Relaxed structures from a DFT study of interstitial O near the interface of amorphous ZrO2 on amorphous SiO2

They can include metastable forms and reference structures, such as a clean host or a free molecule. Learned potentials proposed many of the starting structures, and made any amorphous part.

A periodic cell (O151Si35Zr40, charge -1, net moment 1 μB), relaxed in r2SCAN:
226
Lattice="11 0 0 0 11 0 0 0 24.5741" pbc="T T T"
O 7.097 3.673 0.111
Zr 8.086 7.366 0.061
Si 8.061 2.326 0.175
Zr 3.281 10.706 0.266
O 0.75 8.632 0.45
O 1.263 3.249 0.549
O 7.084 1.165 0.804
Zr 4.357 7.554 0.936
O 9.389 2.759 1.029
Zr 10.668 4.652 1.13
O 8.809 5.754 1.212
O 6.278 7.991 1.242
O 1.559 0.241 1.284
Zr 10.773 10.257 1.271
O 9.061 8.683 1.405
Zr 7.31 10.091 1.504
O 3.963 0.796 1.897
O 9.097 0.147 2.042
O 3.42 9.224 1.954
Zr 2.245 2.092 2.11
O 4.111 3.261 2.402
O 0.573 5.957 2.358
O 3.391 6.662 2.486
Zr 5.662 1.898 2.668
O 7.424 2.847 2.785
Zr 7.781 4.861 2.817
O 0.296 1.668 3.04
O 0.236 9.102 2.983
O 5.927 10.815 2.952
O 9.807 4.161 3.134
Zr 9.336 1.935 3.179
O 5.802 5.333 3.32
Zr 1.71 7.676 3.32
O 7.622 9.155 3.348
O 1.757 3.671 3.441
Zr 9.387 8.224 3.487
Zr 3.742 4.912 3.596
Zr 3.785 10.442 3.598
O 8.213 6.566 3.905
O 2.63 1.052 4.021
Zr 0.232 5.08 4.427
O 8.334 0.608 4.488
O 5.38 1.755 4.633
O 10.935 7.164 4.587
O 2.792 8.819 4.57
O 2.136 6.021 4.658
O 7.588 4.28 4.893
Zr 6.909 10.058 4.989
Zr 1.168 2.14 5.055
Zr 6.511 6.131 5.242
O 4.904 10.113 5.226
O 9.992 2.547 5.253
O 3.844 3.916 5.379
O 9.245 8.995 5.426
O 0.321 0.306 5.604
O 4.499 6.325 5.556
O 6.391 8.111 5.614
O 1.201 4.011 5.905
O 9.985 5.437 6.159
Zr 9.323 0.617 6.254
Zr 4.322 8.364 6.298
Zr 4.484 2.224 6.361
Zr 8.635 3.914 6.548
Zr 10.061 7.502 6.57
O 2.433 1.653 6.708
Zr 2.761 5.276 6.674
O 7.509 10.698 6.868
O 7.335 5.549 6.994
Zr 1.205 10.353 7.129
O 3.083 9.831 7.173
O 8.355 2.031 7.265
O 0.704 8.339 7.299
O 4.963 0.598 7.551
O 5.938 2.924 7.65
O 3.193 7.083 7.608
O 8.51 7.783 7.854
O 10.235 10.676 7.887
O 3.39 3.788 8.032
O 1.165 5.657 8.047
O 5.181 8.754 8.063
O 0.16 2.918 8.276
Zr 6.819 0.996 8.36
Zr 1.973 2.321 8.734
O 8.836 4.229 8.671
O 5.449 5.764 8.71
O 1.695 0.265 8.877
Zr 7.624 6.028 8.96
Zr 3.923 10.55 9.005
Zr 1.708 7.424 9.101
O 9.712 6.562 9.248
Zr 10.815 4.637 9.293
Zr 5.129 3.869 9.392
Zr 4.811 7.496 9.58
O 8.511 1.032 9.733
O 3.72 1.664 9.694
O 3.118 8.81 9.687
O 6.022 10.524 9.725
O 0.387 8.878 9.92
Zr 10.225 10.701 9.891
O 6.846 7.579 10.061
O 6.146 2.207 10.214
O 6.938 4.579 10.326
O 3.232 6.323 10.28
O 1.463 3.603 10.494
Zr 8.113 2.931 10.608
O 0.779 6.154 10.624
O 9.029 9.31 10.837
O 9.914 3.829 11.049
O 0.062 1.01 11.057
Zr 10.254 7.57 11.06
Zr 7.004 9.419 11.087
O 4.059 3.9 11.214
O 5.01 8.51 11.507
O 3.839 10.818 11.548
Zr 4.262 1.856 11.69
Zr 2.474 5.187 11.711
O 8.777 6.595 12.048
Zr 0.251 2.684 12.054
Si 4.107 9.494 12.427
O 7.263 10.888 12.368
O 8.166 2.345 12.513
O 2.404 2.054 12.604
O 0.327 7.638 12.731
O 5.634 1.822 13.097
Si 7.157 1.265 13.189
O 7.139 8.239 13.155
O 2.822 8.818 13.154
O 0.912 4.415 13.253
O 3.366 5.983 13.341
Si 8.239 7.054 13.469
O 5.101 9.851 13.698
O 0.272 1.916 13.931
Si 1.821 1.522 14.05
O 1.983 10.958 14.229
O 7.565 5.865 14.326
Si 10.967 7.58 14.287
Si 6.093 8.751 14.336
O 9.358 7.777 14.406
Si 2.189 9.414 14.531
O 9.57 4.237 14.592
O 7.556 0.981 14.738
Si 0.169 4.627 14.71
Si 4.263 6.121 14.661
O 5.285 7.402 14.668
O 5.013 4.685 14.875
O 0.357 6.201 15.02
O 0.796 8.764 14.999
O 2.733 2.246 15.15
Si 8.288 4.858 15.372
O 7.041 9.446 15.456
O 3.214 9.265 15.77
Si 7.697 10.892 15.898
O 7.176 3.835 15.98
O 0.65 3.891 16.073
O 3.487 6.353 16.089
Si 5.564 3.929 16.202
O 9.241 10.88 16.422
O 4.937 2.454 16.462
Si 3.389 2.021 16.604
O 8.872 5.712 16.613
O 3.151 0.522 17.115
O 0.335 1.412 17.055
O 6.871 0.328 17.217
Si 3.37 9.942 17.218
Si 0.899 2.933 17.343
O 5.037 4.774 17.503
Si 4.292 6.225 17.494
Si 10.028 0.623 17.633
O 2.499 2.926 17.615
O 5.54 7.246 17.654
O 4.854 9.756 17.747
Si 8.945 5.756 18.211
O 2.434 9.175 18.283
Si 6.199 10.376 18.314
O 9.159 1.762 18.422
O 0.182 3.417 18.716
O 10.316 6.477 18.652
O 3.259 6.603 18.679
O 7.086 9.077 18.71
O 8.734 4.288 18.833
O 10.377 10.531 18.779
O 7.784 6.608 18.86
Si 6.534 7.564 18.887
Si 9.684 3.068 19.236
Si 2.643 7.963 19.343
O 5.948 0.235 19.645
O 1.224 7.628 19.942
Si 10.698 7.199 20.043
O 5.855 7.262 20.319
Si 9.874 10.16 20.28
O 9.85 8.546 20.381
O 3.588 8.457 20.577
O 8.399 10.734 20.615
O 9.628 2.866 20.849
Si 6.98 0.467 20.857
O 7.169 2.055 20.994
O 10.506 6.117 21.24
O 10.9 10.857 21.329
Si 4.693 7.579 21.386
Si 8.324 2.83 21.815
O 3.963 6.237 21.922
O 7.779 4.299 22.202
O 6.27 10.906 22.185
O 5.398 8.44 22.576
O 1.088 7.48 22.714
Si 0.422 0.291 22.792
O 0.996 1.826 22.788
Si 10.729 6.538 22.795
O 2.619 4.049 22.95
O 5.21 4.167 22.926
Si 3.882 5.093 23.091
O 1.714 10.238 23.113
O 8.557 2.035 23.213
O 9.476 7.418 23.267
Si 6.126 9.726 23.251
Si 6.697 4.596 23.384
Si 1.993 2.748 23.707
Si 1.604 8.634 23.684
O 10.906 5.318 23.835
O 6.751 6.137 23.777
O 7.531 9.368 23.969
O 10.403 10.984 23.978
O 3.178 8.579 24.077
O 3.116 1.724 24.279
O 3.903 5.87 24.502
O 5.259 10.239 24.53

A periodic cell (O151Si35Zr40, charge +1, net moment 1 μB), relaxed in r2SCAN:
226
Lattice="11 0 0 0 11 0 0 0 24.5741" pbc="T T T"
O 7.122 3.758 0.098
Zr 8.059 7.408 0.089
Si 8.053 2.416 0.186
Zr 3.319 10.752 0.252
O 1.26 3.304 0.557
O 0.806 8.746 0.557
O 7.075 1.292 0.888
Zr 4.339 7.576 0.914
O 9.351 2.835 1.105
O 6.243 8.04 1.149
Zr 10.719 4.613 1.202
O 1.649 0.29 1.315
O 9.087 8.835 1.296
Zr 7.284 10.133 1.397
Zr 10.806 10.402 1.377
O 8.736 6.169 1.751
O 4.039 0.87 1.902
O 3.44 9.271 1.953
O 9.017 0.184 2.072
Zr 2.3 2.133 2.093
O 0.664 5.931 2.335
O 4.188 3.367 2.507
O 3.456 6.699 2.531
Zr 5.698 1.96 2.727
O 5.944 10.77 2.935
O 0.209 1.531 2.972
O 7.414 3.019 3.015
O 0.16 9.089 3.003
Zr 9.27 1.924 3.157
Zr 9.345 8.069 3.238
O 7.53 8.934 3.168
O 9.837 4.158 3.255
Zr 7.872 5.014 3.279
Zr 1.692 7.689 3.305
O 1.641 3.563 3.442
Zr 3.812 10.476 3.564
Zr 3.936 5.035 3.718
O 5.939 5.446 3.717
O 2.595 1.031 3.963
Zr 0.365 5.035 4.426
O 8.127 0.556 4.473
O 8.346 6.604 4.489
O 10.905 7.126 4.486
O 5.289 1.69 4.637
O 2.758 8.825 4.582
O 2.187 6.02 4.678
Zr 6.871 9.88 4.756
Zr 1.177 2.02 5.028
O 4.883 10.087 5.213
O 10.005 2.301 5.263
O 9.118 9.094 5.253
O 3.865 3.865 5.401
O 7.619 4.318 5.514
O 0.345 0.133 5.613
O 6.25 8.054 5.588
O 4.458 6.268 5.686
O 1.256 3.885 5.895
Zr 6.512 6.085 5.865
Zr 9.325 0.336 6.068
O 10.143 5.29 6.128
Zr 4.204 8.358 6.23
Zr 9.735 7.342 6.265
Zr 4.472 2.172 6.418
O 2.441 1.596 6.696
Zr 9.045 3.587 6.703
Zr 2.768 5.165 6.696
O 7.386 10.348 6.99
O 8.267 1.719 7.138
O 8.06 6.61 7.191
O 0.437 8.085 7.184
Zr 0.984 10.096 7.181
O 2.912 9.725 7.341
O 4.989 0.519 7.579
O 3.168 7.027 7.588
O 5.908 2.913 7.719
O 7.804 9.302 7.722
O 9.973 10.445 7.79
O 3.41 3.673 8.036
O 5.131 8.735 8.015
O 0.025 2.963 8.14
O 1.236 5.494 8.111
O 5.809 5.736 8.207
Zr 6.741 1.09 8.483
Zr 1.861 2.216 8.653
O 8.778 4.142 8.655
O 1.138 0.315 8.794
Zr 1.629 7.388 8.904
Zr 7.797 6.012 9.137
Zr 4 10.355 9.062
Zr 5.084 4.009 9.392
Zr 10.847 4.593 9.364
O 9.803 6.46 9.385
Zr 4.872 7.359 9.459
O 3.486 1.345 9.62
O 3.151 8.523 9.739
O 0.4 8.894 9.743
O 8.482 1.139 9.759
O 6.024 10.494 9.78
Zr 10.188 10.74 9.818
O 6.918 7.594 9.939
O 3.763 5.766 10.056
O 6.038 2.218 10.181
O 1.413 3.509 10.418
O 6.856 4.637 10.375
O 1.069 6.231 10.622
Zr 8.033 2.94 10.735
O 9.07 9.269 10.785
O 10.944 0.93 11.146
O 9.877 3.76 11.07
Zr 10.401 7.627 11.075
Zr 7.051 9.363 11.137
O 4.021 3.635 11.203
O 5.079 8.324 11.426
O 3.813 10.573 11.44
Zr 4.206 1.644 11.597
Zr 2.594 5.053 11.638
O 8.92 6.609 12.05
Zr 0.256 2.601 12.087
O 7.396 10.879 12.322
Si 4.155 9.29 12.363
O 2.377 1.891 12.531
O 7.978 2.401 12.607
O 0.384 7.797 12.749
O 5.522 1.582 13.047
O 7.246 8.193 13.146
Si 7.084 1.181 13.215
O 1.024 4.333 13.179
O 3.485 5.902 13.19
O 2.93 8.653 13.203
Si 8.371 7.034 13.49
O 5.215 9.741 13.546
O 0.31 1.827 13.937
Si 1.859 1.406 14.025
O 2.045 10.842 14.174
O 7.697 5.846 14.346
Si 0.062 7.587 14.311
Si 6.154 8.669 14.31
O 9.455 7.78 14.447
O 9.646 4.162 14.452
Si 0.24 4.567 14.629
Si 4.322 6.039 14.564
O 5.348 7.313 14.591
Si 2.323 9.325 14.564
O 7.491 0.901 14.748
O 5.068 4.61 14.785
O 0.438 6.142 14.888
O 2.78 2.178 15.08
O 0.955 8.668 15.099
Si 8.398 4.756 15.332
O 7.039 9.376 15.464
O 3.401 9.265 15.765
O 7.221 3.794 15.929
O 3.469 6.286 15.937
Si 7.66 10.836 15.931
O 0.696 3.847 15.996
Si 5.603 3.905 16.152
O 4.939 2.451 16.452
O 9.193 10.87 16.478
Si 3.39 1.997 16.567
O 9.121 5.458 16.595
O 3.093 0.5 17.062
O 0.294 1.413 17.053
O 6.782 0.284 17.201
Si 3.352 9.93 17.239
Si 0.888 2.928 17.307
O 5.078 4.824 17.402
Si 4.21 6.209 17.388
O 2.49 2.908 17.563
O 5.326 7.36 17.622
Si 9.998 0.637 17.667
O 4.742 9.836 17.98
Si 8.93 5.717 18.17
O 2.34 9.081 18.17
O 9.136 1.794 18.445
O 7.63 6.576 18.417
Si 6.16 10.398 18.379
O 3.107 6.492 18.54
O 0.149 3.471 18.648
O 10.203 6.527 18.725
O 7.026 9.069 18.724
Si 6.449 7.553 18.773
O 10.372 10.568 18.83
O 8.695 4.33 18.956
Si 9.682 3.1 19.25
Si 2.59 7.88 19.241
O 6 0.324 19.669
O 1.215 7.586 19.969
Si 10.674 7.211 20.1
O 5.907 7.16 20.254
Si 9.88 10.187 20.33
O 3.626 8.378 20.401
O 9.868 8.577 20.454
O 8.404 10.749 20.664
Si 7.015 0.533 20.884
O 9.698 2.88 20.87
O 7.227 2.114 21.028
O 10.495 6.143 21.321
Si 4.72 7.563 21.276
O 10.887 10.89 21.397
Si 8.393 2.878 21.833
O 3.974 6.266 21.898
O 7.837 4.349 22.201
O 6.274 10.995 22.208
O 5.382 8.503 22.446
Si 0.427 0.339 22.84
O 1.02 1.867 22.81
O 1.071 7.477 22.849
O 5.233 4.21 22.899
Si 10.68 6.588 22.867
O 2.62 4.101 22.953
Si 3.902 5.131 23.065
Si 6.111 9.748 23.182
O 1.717 10.279 23.155
O 8.604 2.096 23.256
Si 6.722 4.639 23.348
O 9.454 7.509 23.307
Si 2.01 2.801 23.707
O 6.797 6.175 23.756
Si 1.598 8.683 23.753
O 7.513 9.376 23.916
O 10.722 5.374 23.963
O 10.446 0.08 24.075
O 3.192 8.628 24.078
O 3.129 1.809 24.34
O 3.919 5.898 24.485
O 5.291 10.283 24.501

A periodic cell (O151Si35Zr40, charge -2), relaxed in r2SCAN:
226
Lattice="11 0 0 0 11 0 0 0 24.5741" pbc="T T T"
O 7.057 3.71 0.077
Si 8.005 2.373 0.185
Zr 8.16 7.401 0.188
Zr 3.363 10.791 0.166
O 1.35 3.207 0.498
O 0.876 8.69 0.673
O 7.025 1.269 0.905
Zr 4.416 7.608 0.895
O 9.342 2.778 1.035
Zr 10.714 4.6 1.128
O 1.676 0.314 1.202
O 8.821 5.747 1.301
O 6.343 8.027 1.285
Zr 10.832 10.44 1.441
O 9.092 8.697 1.557
Zr 7.31 10.085 1.555
O 3.987 0.939 1.82
O 3.493 9.28 1.853
O 9.029 0.197 2.024
Zr 2.239 2.134 2.132
O 0.767 5.842 2.184
O 3.489 6.727 2.447
O 4.159 3.382 2.537
Zr 5.676 1.982 2.686
O 0.207 1.443 2.863
O 7.4 3.037 2.926
O 5.841 10.845 2.912
Zr 7.895 5.027 2.978
Zr 9.303 1.97 3.132
Zr 1.642 7.681 3.146
O 0.253 9.314 3.125
O 9.827 4.175 3.182
O 5.968 5.549 3.434
O 7.62 9.289 3.443
O 1.538 3.512 3.458
Zr 3.705 10.449 3.498
Zr 4.014 5.118 3.684
Zr 9.455 8.421 3.764
O 2.599 1.068 3.963
O 8.277 6.705 4.082
O 10.997 7.124 4.245
O 8.258 0.718 4.442
Zr 0.333 5.094 4.428
O 2.778 8.775 4.442
O 2.255 6.015 4.622
O 5.513 1.704 4.681
Zr 6.683 10.317 4.897
Zr 1.2 2.106 5.074
O 10.039 2.435 5.208
O 4.677 10.253 5.21
O 3.923 3.908 5.359
O 7.469 4.469 5.417
Zr 6.723 6.407 5.498
O 6.236 8.358 5.468
O 0.35 0.261 5.634
O 4.652 6.324 5.612
O 9.267 9.213 5.662
O 1.315 3.965 5.919
O 10.101 5.233 5.992
Zr 9.31 0.514 6.167
Zr 4.239 8.404 6.194
Zr 4.544 2.244 6.372
Zr 8.94 3.773 6.535
Zr 2.801 5.232 6.641
O 2.503 1.689 6.667
O 7.392 10.72 6.784
Zr 1.121 10.195 7.125
O 7.872 6.891 7.207
O 3.015 9.778 7.177
O 8.481 1.893 7.324
O 0.459 8.257 7.38
O 3.111 7.094 7.492
O 4.922 0.585 7.56
Zr 9.349 8.368 7.614
O 5.997 2.853 7.734
O 10.153 10.519 7.867
O 3.462 3.754 8.014
O 5.153 8.687 7.995
O 1.243 5.532 8.082
O 0.116 2.941 8.221
Zr 6.824 0.914 8.351
O 8.838 4.342 8.511
O 5.614 5.718 8.537
Zr 1.95 2.297 8.649
O 1.631 0.261 8.786
Zr 1.651 7.387 8.976
Zr 3.88 10.537 8.997
Zr 7.647 5.981 9.123
O 8.407 9.29 9.1
O 9.658 6.737 9.228
Zr 10.807 4.653 9.256
Zr 5.127 3.853 9.384
Zr 4.801 7.471 9.515
O 3.081 8.736 9.649
O 3.629 1.622 9.676
O 5.945 10.516 9.681
O 8.421 1.004 9.826
O 0.324 8.871 9.891
Zr 10.086 10.6 9.973
O 6.808 7.464 10.147
O 3.306 6.197 10.155
O 6.047 2.184 10.313
O 6.944 4.505 10.349
O 1.435 3.595 10.456
O 0.798 6.154 10.558
Zr 8.041 2.811 10.745
Zr 7.167 9.397 10.886
O 10.972 1.004 11.024
O 9.853 3.76 10.98
O 4.035 3.861 11.204
Zr 10.326 7.59 11.166
O 5.054 8.528 11.412
O 9.267 9.369 11.427
O 3.813 10.791 11.522
Zr 2.472 5.177 11.643
Zr 4.261 1.816 11.661
Zr 0.259 2.659 12.002
O 8.811 6.497 11.991
O 7.123 10.849 12.258
Si 4.17 9.472 12.375
O 2.378 2.011 12.561
O 8.05 2.285 12.62
O 0.505 7.399 12.754
O 7.183 8.181 13.1
O 2.88 8.79 13.113
Si 7.041 1.136 13.203
O 5.533 1.734 13.173
O 0.89 4.377 13.246
O 3.368 5.941 13.293
Si 8.279 7.003 13.407
O 5.138 9.793 13.678
O 0.259 1.869 13.886
Si 1.806 1.474 14.006
O 1.978 10.911 14.212
O 7.603 5.844 14.311
Si 0.051 7.468 14.287
O 9.443 7.712 14.304
Si 6.131 8.673 14.272
Si 2.241 9.368 14.489
O 9.565 4.187 14.606
Si 4.265 6.077 14.609
O 5.304 7.333 14.599
O 7.519 0.813 14.718
Si 0.169 4.553 14.712
O 5.007 4.64 14.841
O 0.863 8.683 14.963
O 2.716 2.202 15.114
O 0.371 6.115 15.094
Si 8.296 4.84 15.377
O 7.054 9.309 15.457
O 3.259 9.23 15.742
Si 7.671 10.765 15.907
O 7.168 3.832 15.986
O 3.495 6.334 16.041
O 0.632 3.796 16.071
Si 5.551 3.903 16.178
O 4.93 2.426 16.432
O 9.203 10.797 16.474
Si 3.385 1.98 16.559
O 8.886 5.694 16.621
O 3.173 0.478 17.07
O 0.314 1.336 17.06
O 6.805 0.235 17.191
Si 3.356 9.898 17.198
Si 0.891 2.852 17.343
O 5 4.743 17.474
Si 4.284 6.209 17.454
O 2.493 2.855 17.596
O 5.558 7.198 17.627
Si 10.005 0.568 17.657
O 4.797 9.689 17.836
Si 8.966 5.735 18.22
O 2.366 9.147 18.231
Si 6.162 10.326 18.339
O 9.137 1.724 18.427
O 3.246 6.611 18.632
O 0.187 3.339 18.724
O 10.33 6.454 18.694
O 7.067 9.04 18.728
O 8.757 4.261 18.828
O 10.386 10.514 18.827
O 7.793 6.579 18.862
Si 6.529 7.518 18.879
Si 9.68 3.024 19.245
Si 2.638 7.966 19.316
O 5.946 0.222 19.652
O 1.245 7.622 19.982
Si 10.715 7.191 20.081
O 5.839 7.209 20.302
Si 9.868 10.144 20.323
O 9.851 8.53 20.406
O 3.622 8.494 20.507
O 8.386 10.722 20.608
Si 6.98 0.472 20.861
O 9.614 2.841 20.86
O 7.161 2.063 20.985
O 10.539 6.134 21.294
Si 4.692 7.61 21.361
O 10.854 10.835 21.404
Si 8.306 2.838 21.827
O 3.906 6.303 21.896
O 7.794 4.324 22.194
O 6.302 10.919 22.206
O 5.441 8.462 22.533
O 0.966 1.826 22.78
Si 0.396 0.288 22.861
O 2.625 4.084 22.902
O 5.232 4.276 22.86
Si 10.729 6.538 22.859
O 1.077 7.485 22.874
Si 3.874 5.148 23.06
O 8.502 2.033 23.229
O 1.677 10.229 23.17
O 9.501 7.439 23.337
Si 6.197 9.714 23.255
Si 6.713 4.674 23.373
Si 2.044 2.736 23.625
O 10.857 5.263 23.833
O 6.817 6.199 23.808
Si 1.611 8.655 23.823
O 3.229 1.699 23.996
O 3.22 8.617 24.035
O 7.596 9.37 23.986
O 10.412 0.004 24.079
O 3.915 5.915 24.47
O 5.333 10.215 24.541

A periodic cell (O151Si35Zr40, charge -2), relaxed in r2SCAN:
226
Lattice="11 0 0 0 11 0 0 0 24.5741" pbc="T T T"
O 7.039 3.7 0.042
Si 8.001 2.386 0.185
Zr 8.072 7.354 0.156
Zr 3.329 10.809 0.208
O 1.26 3.274 0.537
O 0.781 8.762 0.542
O 7.041 1.272 0.913
Zr 4.34 7.614 0.903
O 9.317 2.811 1.061
O 1.645 0.336 1.217
Zr 10.613 4.636 1.193
O 6.267 7.994 1.218
O 9.058 8.738 1.413
Zr 10.821 10.446 1.383
O 8.717 5.847 1.508
Zr 7.276 10.11 1.498
O 3.997 0.918 1.862
O 3.425 9.287 1.904
O 9.019 0.164 2.026
Zr 2.248 2.152 2.12
O 0.632 5.915 2.307
O 4.16 3.391 2.538
O 3.461 6.706 2.476
Zr 5.679 1.988 2.76
O 0.187 1.473 2.897
O 7.399 3.057 2.99
O 0.24 9.186 3.01
O 5.867 10.823 2.95
Zr 9.27 1.935 3.165
O 9.825 4.148 3.246
Zr 7.876 5.046 3.28
Zr 1.694 7.685 3.257
O 7.538 9.11 3.317
O 1.568 3.533 3.453
Zr 9.378 8.32 3.458
Zr 3.763 10.476 3.54
O 5.953 5.518 3.712
Zr 3.97 5.077 3.751
O 2.571 1.039 3.945
O 8.213 0.626 4.404
Zr 0.354 5.049 4.408
O 8.428 6.681 4.378
O 10.973 7.178 4.487
O 2.795 8.791 4.505
O 2.196 6.022 4.62
O 5.395 1.751 4.686
Zr 6.755 10.082 4.92
Zr 1.185 2.048 5.083
O 4.764 10.19 5.245
O 10.02 2.387 5.253
O 3.852 3.892 5.396
O 9.276 9.138 5.37
O 7.625 4.445 5.519
O 0.323 0.2 5.618
O 6.206 8.144 5.565
O 4.441 6.309 5.675
O 1.252 3.946 5.891
Zr 6.501 6.184 5.913
O 10.147 5.337 6.097
Zr 9.243 0.42 6.158
Zr 9.847 7.344 6.314
Zr 4.185 8.404 6.254
Zr 4.559 2.241 6.49
O 2.449 1.669 6.69
Zr 9.025 3.624 6.723
Zr 2.756 5.212 6.702
O 7.401 10.595 6.754
O 8.302 1.849 7.219
O 8.082 6.845 7.166
O 0.463 8.183 7.229
O 2.901 9.74 7.197
Zr 0.987 10.203 7.192
O 3.17 7.066 7.628
O 4.975 0.593 7.657
O 5.855 3.099 7.711
O 10.109 10.687 7.904
O 3.341 3.763 8.049
O 5.097 8.858 8.04
O 0.03 3.013 8.139
O 1.171 5.586 8.052
O 5.832 5.897 8.097
Zr 6.898 0.635 8.553
O 8.788 4.292 8.633
Zr 1.87 2.267 8.666
O 1.615 0.241 8.818
Zr 1.568 7.446 8.93
Zr 3.771 10.525 9.015
Zr 7.763 6.137 9.093
O 7.948 10.045 9.334
Zr 5.069 4.006 9.405
Zr 10.83 4.651 9.363
O 9.791 6.549 9.388
Zr 4.803 7.466 9.447
O 3.547 1.589 9.638
O 3.055 8.613 9.715
O 8.485 1.425 9.768
O 0.273 8.9 9.803
Zr 9.884 10.605 9.942
O 6.835 7.612 10.008
O 5.648 10.695 10.024
O 3.764 5.822 10.092
O 6.011 2.33 10.273
O 6.797 4.767 10.293
O 1.415 3.557 10.418
O 1.065 6.221 10.579
Zr 7.968 3.065 10.715
O 10.875 0.967 11.004
O 9.89 3.819 11.059
Zr 7.02 9.443 11.054
Zr 10.376 7.585 11.165
O 4.005 3.687 11.295
O 9.181 9.207 11.322
O 4.979 8.423 11.413
Zr 4.293 1.659 11.569
Zr 2.592 5.077 11.641
O 3.565 10.674 11.552
Zr 0.245 2.583 12.001
O 8.859 6.489 12.033
O 7.378 10.941 12.309
Si 4.061 9.377 12.353
O 2.365 1.926 12.52
O 7.984 2.478 12.612
O 0.475 7.48 12.802
O 5.534 1.637 13.112
O 7.189 8.176 13.099
Si 7.103 1.248 13.198
O 0.933 4.335 13.232
O 2.875 8.67 13.216
O 3.414 5.925 13.264
Si 8.302 7.007 13.43
O 5.151 9.782 13.545
O 0.265 1.818 13.883
Si 1.818 1.414 13.973
Si 6.116 8.695 14.242
O 1.96 10.85 14.221
O 7.605 5.849 14.324
Si 0.035 7.474 14.335
O 9.426 7.719 14.374
O 9.572 4.182 14.585
Si 4.286 6.084 14.596
O 5.303 7.359 14.6
Si 2.232 9.323 14.552
O 7.531 0.941 14.741
Si 0.183 4.53 14.678
O 5.034 4.654 14.835
O 2.723 2.145 15.089
O 0.373 6.089 15.074
O 0.866 8.646 15.071
Si 8.308 4.828 15.367
O 7.016 9.395 15.402
O 3.289 9.236 15.779
Si 7.64 10.838 15.884
O 0.63 3.768 16.042
O 7.178 3.825 15.985
O 3.499 6.333 16.019
Si 5.561 3.907 16.172
O 4.926 2.436 16.416
Si 3.386 1.973 16.541
O 9.164 10.816 16.472
O 8.897 5.667 16.626
O 3.198 0.484 17.103
O 0.305 1.319 17.066
O 6.749 0.26 17.17
Si 3.353 9.903 17.236
Si 0.883 2.84 17.321
Si 4.293 6.217 17.431
O 5.006 4.75 17.466
O 2.486 2.853 17.569
O 5.57 7.205 17.592
Si 9.987 0.562 17.653
O 4.778 9.667 17.904
Si 8.948 5.717 18.224
O 2.333 9.157 18.246
Si 6.16 10.327 18.326
O 9.129 1.714 18.439
O 3.264 6.628 18.612
O 0.177 3.34 18.7
O 10.307 6.435 18.712
O 7.095 9.047 18.674
O 8.737 4.248 18.846
Si 6.53 7.535 18.848
O 10.355 10.492 18.814
O 7.774 6.568 18.86
Si 9.679 3.019 19.241
Si 2.621 7.959 19.308
O 5.959 0.209 19.649
O 1.246 7.552 19.973
Si 10.708 7.164 20.095
O 5.826 7.269 20.275
Si 9.866 10.137 20.321
O 9.884 8.526 20.43
O 3.579 8.497 20.517
O 8.376 10.675 20.641
Si 6.979 0.448 20.865
O 9.63 2.834 20.859
O 7.179 2.034 20.984
O 10.505 6.12 21.321
Si 4.67 7.619 21.342
O 10.851 10.881 21.374
Si 8.317 2.821 21.819
O 3.909 6.294 21.873
O 7.762 4.297 22.153
O 6.262 10.923 22.203
O 5.388 8.464 22.538
Si 0.395 0.341 22.826
O 0.966 1.879 22.778
O 1.042 7.513 22.827
O 2.574 4.123 22.928
O 5.183 4.246 22.851
Si 10.676 6.583 22.873
Si 3.85 5.157 23.049
O 1.688 10.291 23.113
O 8.524 2.045 23.236
Si 6.141 9.718 23.247
Si 6.678 4.633 23.328
O 9.432 7.475 23.317
Si 1.983 2.799 23.68
O 6.795 6.165 23.733
Si 1.579 8.71 23.744
O 10.771 5.352 23.922
O 10.412 0.066 24.048
O 3.174 8.655 24.044
O 7.536 9.362 23.974
O 3.158 1.788 24.158
O 3.895 5.936 24.454
O 5.298 10.245 24.543
